Calculated properties

Compound & Symmetry & Case & Functional & Position of the highest filled 4f level by r2SCAN+U [eV] & Position of the lowest empty 4f level by r2SCAN+U [eV] \\
\hline
NdInO$_3$ & No. 185 & U: 5, valence: 3 & r2SCAN+U, with Nd³⁺ and U = 5 eV & -1.6 & 5.3 \\